Ba8Sr7ZrO4(O2)14 in P1
functional: r²SCAN
magnetization M: 0.0 μ_B/atom

tetragonal AlPtZr4 in I422, (110) face
functional: r²SCAN
surface energy γ: 1.9 J/m²

CdAsP in Pna21, carriers: holes
functional: HSE06 with spin-orbit coupling where it matters, at 300 K
m*_DOS,h (HSE06): 1.47 m0

scheelite-type AgTcO4 in I41/a, (112) surface
functional: band alignment (HSE06, as a correction to r²SCAN+rVV10)
remark: about 0.6 eV more on a face of like energy
CBO with respect to rutile TiO2 (HSE06, lowest-energy surface): -0.52 eV